Calculated properties

According to PET-MAD-S 1.6 (machine-learned potential), CaCuAsF in P4/nmm (remark: without LO-TO splitting) has a maximum zone-center phonon frequency (no LO-TO splitting) of 345 1/cm.
According to GGA-PBEsol, CsLi3Ta4S12 in Im-3 has a softest optical mode frequency at q = 0 (negative if unstable) of -152.3 1/cm, an energy at which optical absorption first reaches 10 per micrometre of 0.235 eV, a reflectance at 589 nm of 47.21 %, an optical constant n at 589 nm of 3.704, an Im(ñ) at 589 nm of 2.437 and an optical constant n at 193 nm of 2.083.